DFT results

When HfBaOS2 (P4/mmm) is calculated with r2SCAN, the EFG V_zz (Ba) is 3.19 ×10²¹ V/m², the asymmetry parameter of the electric field gradient at Ba is 0.00, the unsigned quadrupole coupling constant (QCC) of Ba is 18.2 MHz, the frequency of the uppermost Ba NQR line is 9.09 MHz, the EFG V_zz (Hf) is -60.6 ×10²¹ V/m² and the asymmetry parameter of the electric field gradient at Hf is 0.00.

We ran r2SCAN on AlB (R3m) and found that its average partial charge on aluminum by Bader partitioning is 1.08 e and its average partial charge on boron by Bader partitioning is -1.08 e.

We ran r2SCAN on the 119Sn Mössbauer spectrum of TaV2Sn (P4/mmm) and found that its δ(Sn) relative to CaSnO3 or SnO2 is 1.38 mm/s, its tin quadrupole splitting Δ is -0.51 mm/s, its EFG V_zz (Sn) is 6.10 ×10²¹ V/m² and its asymmetry parameter of the electric field gradient at Sn is 0.00.

When BaTlSBr (R3m) is calculated with r2SCAN+SOC, the VB spin splitting is 0.00 meV, the valence-band spin-splitting coefficient α is 0.11 eV Å, the spin-splitting energy ΔE (CB) is 0.00 meV and the coefficient α of the linear-in-k spin splitting in the conduction band is 0.10 eV Å.

When C12H8CdI2N4O (P2_1) is calculated with r2SCAN+rVV10, the electron band mass is 3.90 m_0.

We ran r2SCAN+rVV10 on CaZn2Br6·6H2O (C2/m) and found that its atomic volume is 16 A^3/atom.

When W5V6Ti (Immm) is calculated with r2SCAN, the Ti 3d orbital occupancy per atom is 2.9, the Ti 3d-band center vs. E_F (occupied states) is -1.47 eV, the V 3d orbital occupancy per atom is 3.9, the V 3d-band center vs. E_F (occupied states) is -1.56 eV, the W 5d orbital occupancy per atom is 5.1 and the W 5d-band center vs. E_F (occupied states) is -2.16 eV.

When SrNi2TeO6 (R3) is calculated with r2SCAN+U, the electron effective mass m_n* (density of states) is 0.38 m_0, the effective density of states for electrons at room temperature is 5.8e+18 cm^-3, the energy distance to the next-lowest conduction band with the same spin orientation is 0.98 eV, the hole mass is 5.4 m_0, the hole DOS effective mass is 4.7 m_0 and the effective density of states in the valence band at room temperature is 2.5e+20 cm^-3.